With r2SCAN+U, of the electrons alone, at long wavelengths, we obtain for UWO6 (P4) a Δn of 0.163 and an optical refractive index of 2.356.
Calculations on cubic Ta$_2$Sc$_2$SrBa$_3$O$_{12}$ (Pn$\bar{3}$m, cubic) with r2SCAN, of the electrons alone, at long wavelengths yield a Δn of 0.000 and an optical refractive index of 2.118.
Calculations on triclinic Re$_2$Mo$_4$Mg$_5$O$_{24}$ (P$\bar{1}$, triclinic) with r2SCAN, of the electrons alone, at long wavelengths yield a Δn of 0.032 and an optical refractive index of 1.555.
With HSE06, of the electrons alone, at long wavelengths, we obtain for rhombohedral PZT 75/25 (R3m, rhombohedral) a Δn of 0.068 and an optical refractive index of 2.312.